| Compound | Space group | Case | Method | Remark | Result |
|---|---|---|---|---|---|
| BaSrSnO4 | Cmcm, No. 63 | Na replacing Sr (Na(Sr)), 1 in 6 | r²SCAN | - | total spin magnetic moment of the cell 1 μB; largest atomic spin magnetic moment 0.086 μB |
| BSeS | P-1, No. 2 | Sb replacing Se (Sb(Se)), 1 in 12 | r2SCAN+D3(BJ)-ATM | - | total spin magnetic moment of the cell 1 μB; largest atomic spin magnetic moment 0.178 μB |
| thortveitite (Sc2Si2O7) | C2/m | Zn substituting for Si, 1 in 8 | r2SCAN+rVV10 | - | total spin magnetic moment of the cell 2 μB; largest atomic spin magnetic moment 0.749 μB |
| SnGe3Si3 | Cm, No. 8 | Mn replacing Si (Mn(Si)) (site 5 of 6), 1 in 18 | SOGGA11 | doubtful: the moment doesn't fit the electron count, so bands are partly filled on this k-mesh | total spin magnetic moment of the cell 3.444 μB; largest atomic spin magnetic moment 3.471 μB |
| Fr2MnCl4 | I4/mmm, No. 139 | neutral missing Mn atom (v(Mn)), 28-atom cell | r2SCAN+rVV10 | - | total spin magnetic moment of the cell 3 μB; largest atomic spin magnetic moment 4.493 μB |
| Al3P2As | P3m1 | neutral As vacancy, 24-atom cell | PBEsol+D3(BJ) | doubtful: the moment doesn't fit the electron count, so bands are partly filled on this k-mesh | total spin magnetic moment of the cell 0.704 μB; largest atomic spin magnetic moment 0.045 μB |
| beta-copper tetraborate | - | Ge replacing B (Ge(B)) (site 2 of 2), 1 in 16 | r²SCAN | - | total spin magnetic moment of the cell 3 μB; largest atomic spin magnetic moment 0.586 μB |
| TiSn3S8 | P3m1, No. 156 | P replacing S (P(S)) (site 6 of 8), 1 in 24 | LDA | doubtful: the moment doesn't fit the electron count, so bands are partly filled on this k-mesh | total spin magnetic moment of the cell 0.729 μB; largest atomic spin magnetic moment 0.240 μB |
| MgCu2O4 | Imma, No. 74 | neutral missing O atom (v(O)) (next to 3 Cu and 1 Mg), 28-atom cell | HISS | - | total spin magnetic moment of the cell 6 μB; largest atomic spin magnetic moment 1.008 μB |
| La2O3 | R-3c | N substituting for O, 1 in 18 | PBEsol+D3(BJ) | - | total spin magnetic moment of the cell 1 μB; largest atomic spin magnetic moment 0.677 μB |
| Pd3ZnO6 | Cmmm | neutral Pd vacancy (4-fold site), 40-atom cell | r²SCAN | - | total spin magnetic moment of the cell 1.999 μB; largest atomic spin magnetic moment 0.332 μB |
| Rh9Co2Zn | P4/mmm | neutral Co vacancy, 48-atom cell | HSE06 | doubtful: the cells may be in different spin or electronic states, so their differences needn't come from the stated change | total spin magnetic moment of the cell 26.81 μB |
| 1T-titanium disulphide | - | Ru replacing Ti (Ru(Ti)), 1 in 9 | LDA | doubtful: the moment doesn't fit the electron count, so bands are partly filled on this k-mesh | total spin magnetic moment of the cell 0.903 μB; largest atomic spin magnetic moment 0.396 μB |
| pyrite-type plumbic oxide | Pa-3, No. 205 | Cr replacing Pb (Cr(Pb)), 1 in 8 | GGA-PBEsol | doubtful: the moment doesn't fit the electron count, so bands are partly filled on this k-mesh | total spin magnetic moment of the cell 1.531 μB; largest atomic spin magnetic moment 1.224 μB |
| ordered Hf0.25Zr0.75SSe | P3, No. 143 | Sb replacing S (Sb(S)) (next to 1 Hf and 2 Zr), 1 in 12 | rMS-RPBEl | doubtful: the moment doesn't fit the electron count, so bands are partly filled on this k-mesh | total spin magnetic moment of the cell 0.745 μB; largest atomic spin magnetic moment 0.130 μB |
| monoclinic magnesium wolframate | - | Ir replacing W (Ir(W)), 1 in 8 | LDA | - | total spin magnetic moment of the cell 3 μB |